First-principles data

| Crystal | Space group | Case | Theory | Remark | Result |
|---|---|---|---|---|---|
| NbPd₂Ti | P4/mmm | - | r2SCAN | - | density of states within about 0.2 eV of the Fermi level 1.000 states/eV per atom; mean Fermi velocity 4.216 10⁵ m/s |
| In₂NbZn | P4/mmm | - | PBEsol | - | resistivity times mean free path, ρλ (mean over directions) 11.74 10⁻¹⁶ Ω m²; resistivity times mean free path, ρλ (in the basal plane) 11.83 10⁻¹⁶ Ω m²; resistivity times mean free path, ρλ (along c) 11.56 10⁻¹⁶ Ω m²; Poisson's ratio (Hill average) 0.335; longitudinal speed of sound in a polycrystal 4.365 km/s; transverse speed of sound in a polycrystal 2.176 km/s |
| Sn3S2Se4 | P3m1 | - | HSEsol+SOC | - | calculated band gap 0.99 eV |
| AgF₆K₂Na | Fm-3m | - | r2SCAN | doubtful: a missing or small moment may come from starting with too little spin, or none | formation energy -2.28 eV per atom |
| AlAsLaP | R3m | in the TlAlPAs lattice | PBEsol | - | calculated band gap 0.93 eV |
| PtNiSi | P42/mmc | - | HSE06 | - | density of states within about 0.2 eV of the Fermi level 0.234 states/eV per atom |
| ZrPt2Zn | P4/mmm | - | BEEF-vdW | - | lowest optical phonon at the zone centre (negative if imaginary) 45.32 cm⁻¹ |
| MoWAl | Cmcm | - | PET-OMat-S (machine-learned potential) | - | lowest optical phonon at the zone centre (negative if imaginary) -55.76 cm⁻¹ |
| GaRhTiZn | I-4m2 | - | r2SCAN+SOC | doubtful: the gap is so narrow that the bands may be crossed or inverted | calculated smallest direct gap 1.057 eV |
| CuHfNiRh | Pmmm | - | PBEsol | without LO-TO splitting | highest zone-center phonon frequency 242 cm⁻¹ |
| rubidium bisulfide | P2₁/m | - | r2SCAN+D3(BJ)-ATM | without LO-TO splitting | highest zone-center phonon frequency 2659 cm⁻¹ |
| ordered InSb₀.₂₅P₀.₇₅ | P-43m | - | mBJ | - | mean electron effective mass 0.09 electron masses |
| Ge₄SSeTe₂ | R3m | (0001) biaxial strain, ε_∥ = -1.5%, ε_⊥ = 0 | r2SCAN | - | lowest optical phonon at the zone centre (negative if imaginary) 43.84 cm⁻¹ |
| CdMgO₄Zn₂ | R3m | - | r2SCAN | - | lowest optical phonon at the zone centre (negative if imaginary) 44.39 cm⁻¹ |
| NbPt₃ | P6₃/mmc | - | MACE-MPA-0 (machine-learned potential) | without LO-TO splitting | highest zone-center phonon frequency 169 cm⁻¹ |
| Fr2CsRbPt2H4 | Amm2 | - | r2SCAN+SOC | doubtful | hole mass (harmonic mean over directions) 2.690 m_e |
| AuPd2In | P4/mmm | - | LDA | - | density of states within about 0.2 eV of the Fermi level 0.192 states/eV per atom; mean Fermi velocity 6.066 10⁵ m/s |
| CaN₂Zr | R-3m | under 1.5 GPa pressure | PBEsol | without LO-TO splitting | highest zone-center phonon frequency 609 cm⁻¹ |
| BaCaO₆RaSe | F-43m | - | PBEsol | - | volume 13.9 Å³ per atom |
| AuNiO₂ | P6₃/mmc | - | r2SCAN | - | lowest optical phonon at the zone centre (negative if imaginary) 56.80 cm⁻¹ |
| Cl₃Cs₂K | P-3m1 | - | GW (G₀W₀@HSE06) | - | calculated smallest direct gap 7.919 eV |
| BeCu₂S₄Si | I-42m | under biaxial strain of +3% in the (100) plane | HSE03 | - | calculated band gap 2.42 eV |
| Ba₄FIN₂ | R-3m | - | PET-MAD-S 1.6 (machine-learned potential) | - | volume 27.3 Å³ per atom |
| Al₂NiPt | P4/mmm | ε = +1.6% along [001], all other strain components zero | rVV10 | - | density of states within about 0.2 eV of the Fermi level 0.457 states/eV per atom; mean Fermi velocity 6.169 10⁵ m/s; energy relative to the unstrained cell 2.268 meV/atom; uniaxial stress, positive in tension 3.083 GPa |
| S₇SeTi₂W₂ | P3m1 | - | r2SCAN+D3(BJ) | without LO-TO splitting | highest zone-center phonon frequency 427 cm⁻¹ |
| BaGa₃Si | I4mm | - | r2SCAN | - | lattice constant a 4.644 Å; density 5.681 g/cm³ |
| AlAs₃BGa | P3m1 | - | SOGGA11 | - | formation energy -0.11 eV per atom |
| CaCd2ZnO4 | Imma | - | GW (G₀W₀@HSE06) | - | calculated smallest direct gap 2.173 eV |
| Co3Al2Ge2 | Immm | on the lattice of Co3Ga2Ge2 | r2SCAN+rVV10 | - | density of states within about 0.2 eV of the Fermi level 0.426 states/eV per atom |
| ordered RbBr₀.₂I₀.₈ | I4/mmm | - | PBEsol | - | hole mass (harmonic mean over directions) 1.216 m_e; shear modulus (Hill average) 5.52 GPa; Young's modulus (Hill average) 14.26 GPa; elastic constant C11 18.47 GPa; elastic constant C12 12.53 GPa |
| ordered Sn₀.₂₅Si₀.₇₅ | P3m1 | under 2 GPa pressure | r2SCANh | - | calculated smallest direct gap 0.874 eV |
| AgAuBr₆ | R-3 | - | r2SCAN | - | lowest optical phonon at the zone centre (negative if imaginary) 44.95 cm⁻¹ |